DFT results

Crystal, Case, Method, Remark, Result
a-SiO2 surface at a coverage of 4.1 Si-CH3 nm⁻², "etch step (*O)3Si(CH3) + HF(g) → (*O)2SiF(CH3) + *OH (HF breaking the Si-O back bond), at the Si atom initially coordinated to three O at 1.62, 1.64 and 1.67 Å and one C at 1.85 Å, breaking the 1.62 Å bond, 1.45 nm² supercell", HSE06-D3(BJ)//r2SCAN+rVV10 with a ωB97M-V cluster correction, r2SCAN+rVV10 missed its lab check on barriers; may include the release of crowding strain; one patch of a glass that a learned potential made; one site of one small amorphous model, "activation energy from the adsorbed state 1.17 eV; transition-state energy relative to the separated reactants 0.80 eV; E_a,rev 0.91 eV"
OH-terminated amorphous Al2O3 (7.2 OH nm⁻²), "reaction C6H4N3* + H* → benzotriazole at a full inhibitor layer of benzotriazole (bound by benzotriazole + OH* → C6H4N3* + H2O; 3.6 per nm²), 1.11 nm² surface unit cell", rev-vdW-DF2//r2SCAN+rVV10, r2SCAN+rVV10 missed its lab check on layers' densities and losses; one patch of a glass that a learned potential made; other bonds change too; the slab has a lower form, kinetic barrier 0.05 eV; largest step barrier relative to a minimum on the path 0.10 eV; reaction energy before product desorption -0.19 eV; reaction energy with products at infinite separation 1.26 eV; product desorption energy 1.45 eV
amorphous Si3N4 with 4.3 NH2 and 4.3 NH per nm², "etch step (*N)2SiF2 + HF(g) + NH3(g) → (*N)SiF3 + *NH + NH3(g) (HF breaking the Si-N back bond, with NH3 as the proton's relay; once the site has reacted with 1 HF), at the Si that starts bonded to F at 1.59, F at 1.61, N at 1.73 and N at 1.75 Å, whose 1.75 Å bond breaks, 1.16 nm² cell", HSE06-D3(BJ)//r2SCAN+rVV10, "r2SCAN+rVV10 missed its lab check on barriers; a lower path may exist; its edge-sharing tetrahedra may be unusually reactive; one patch of a glass that a learned potential made; one site of one small amorphous model; the surface is metastable, as it has a lower form", activation energy from the adsorbed state 1.44 eV; transition-state energy relative to the separated reactants 0.23 eV; reverse barrier from the adsorbed products 1.96 eV
bare TiN(100) surface, "reaction SiMe3(NMe2) → SiMe3* + NMe2* (SiMe3(NMe2) = (dimethylamino)trimethylsilane), 1.16 nm² surface unit cell", rev-vdW-DF2//r2SCAN+rVV10, r2SCAN+rVV10 missed its lab check on barriers, activation barrier from the adsorbed state 1.24 eV; transition-state energy relative to the separated reactants 0.26 eV